Computed values

formula; system; functional; remark; result
α-cristobalite SiO₂(101) with 4.9 Q³ silanols/nm²; "I atom (bonded to Ti; one of 4 alike) of intact adsorbed TiI4, θ = 0.61 nm⁻²"; r²SCAN+rVV10; -; "length of the I–Ti bond 2.58 Å; z − z(top heavy atom of the adsorbate-free surface) 1.8 Å"
bare RuAl(110); "I atom (bonded to Ti, and to 2 Ru of the surface; one of 3 alike) of intact adsorbed TiI4, coverage 1.00 per nm²"; r²SCAN+rVV10; "partly dissociated, with a bond stretched by over 18%; at best metastable, as a reacted form is lower"; "length of the I–Ti bond 2.81 Å; shortest I–Ru_surf bond distance 2.75 Å; largest I(adsorbate)–Ru(surface) bond distance 2.88 Å; z − z(top heavy atom of the adsorbate-free surface) 2.5 Å"
hydroxylated α-Al₂O₃(0001) surface with 15.3 bridging OH groups per nm²; "I atom (bonded to Ti; accepting 2 H bonds from O; one of 4 alike) of intact adsorbed TiI4, θ = 0.73 nm⁻²"; r²SCAN+rVV10; -; "length of the I–Ti bond 2.84 Å; minimum H···A hydrogen-bond distance with this atom as acceptor A and O as donor 2.60 Å; z − z(top heavy atom of the adsorbate-free surface) 2.9 Å"
Ru(0001), with a quarter layer of O in hcp hollows (2×2); "I atom (in ITi; bonded to Ti) of reacted TiI4 (split into ITi (on O and Ru) and 3 × I (on Ru)), coverage 0.99 per nm²"; r²SCAN+rVV10; other products may be lower; "length of the I–Ti bond 2.64 Å; z − z(top heavy atom of the adsorbate-free surface) 3.5 Å"